DFT results

PBEsol run on ZrSi4C5 (space group R3m) finished: computed minimum direct energy gap = 0.713 eV
r2SCAN run on KLaAs (space group Imm2), 2 GPa finished: cell length a = 4.466 angstrom, unit cell dimension b = 4.860 angstrom, c = 16.52 angstrom, density = 4.684 g cm⁻³, mean NN distance = 3.088 angstrom, shortest As–neighbor distance in the first coordination shell = 2.968 angstrom
PBEsol run on NaGaSb (space group C2/m) finished: average of the 7 shortest interatomic distances from the Sb site = 2.972 angstrom
GW (G₀W₀@PBE) run on Cu2GaScO4 (space group P-3m1) finished: computed bandgap = 2.21 eV
r2SCAN+D3(BJ) run on C14H8N2 (space group P21), 1.5 GPa (remark: doubtful: two programs disagree under rVV10) finished: CBM effective mass = 2.13 m_0
MS-PBEl run on In5PAs3Sb (space group Imm2) finished: formation enthalpy = -0.19 eV/atom
HSE06 run on AuAg2InSn4 (space group P-3m1) finished: computed bandgap = 0.00 eV
MACE-MPA-0 (machine-learned potential) run on TaMoCo5Cu (space group P4/mmm) finished: B_0 = 228 GPa
PBEsol run on Cs2NaVI6 (space group P-3m1) finished: volume per atom = 41.1 Å³ per atom
r2SCAN run on Na2LiCa6N3Te3 (space group C2/m) finished: avg. 1NN shell distance (Te site) = 3.359 angstrom
rev-vdW-DF2 run on WTe2 (tungsten ditelluride) (space group P63/mmc) finished: volume per atom = 26.3 Å³ per atom
MS2 run on In2F3 (space group C2/m) (remark: doubtful: it includes the strain energy of another functional's geometry) finished: formation enthalpy = -1.90 eV/atom
BEEF-vdW run on Rn (space group Fm-3m), initial structure: fcc finished: B_0 = 3 GPa
PET-OMat-S (machine-learned potential) run on Al6BSb7 (space group R3m) (remark: without LO-TO splitting) finished: top zone-centre optical mode = 522 cm^-1
LDA run on MnAl (manganese aluminum) (space group P4/mmm), uniaxial strain ε = -0.75% along [001] finished: net spin moment = 1.02 μB/atom
HSE06+D3(BJ) run on ZnSn3O4 (space group I4mm) finished: computed bandgap = 1.89 eV
GFN1-xTB (tight binding) run on B4As3P (space group P-43m) finished: volume per atom = 12.8 Å³ per atom
PBEsol run on Cs6TaNbTe8 (space group P-43m) finished: energy at which optical absorption first reaches 10 per micrometre = 1.821 eV, R(589 nm) = 25.30 %, n(589 nm) = 2.844, absorption index k at 589 nm = 0.671, n(193 nm) = 1.598, absorption index k at 193 nm = 1.358
WC run on Mg2HgCdTe4 (space group P3m1) finished: volume per atom = 33.8 Å³ per atom
HSE06 run on FeIr2 (space group P-3m1), up-up-down magnetic order (remark: doubtful) finished: energy difference E − E(ferromagnetic start) = 3.530 meV per Fe atom
revTPSS run on K4Cu2AsSb (space group Amm2), uniaxial strain ε = -2% along [100] finished: harmonic average of the effective mass of holes over crystal directions = 1.536 m_0
MS-PBEl run on CdSnBi2 (space group Fm-3m), 1.5 GPa finished: density of electronic states g(E) within roughly 0.2 eV on either side of the Fermi level = 0.556 states/eV per atom, average v_F = 9.027 10⁵ m/s
HSE06 run on Zr3TiO8 (space group P-43m), (001) biaxial strain, ε = -2.4% finished: computed minimum direct energy gap = 5.271 eV, E(ε) − E(0) = 19.24 meV atom⁻¹, average of the two in-plane principal stresses (tension taken as positive) = -11.91 GPa
MS-B86bl run on Fe3N2 (space group I4/mmm), no spin finished: volume per atom = 8.6 Å³ per atom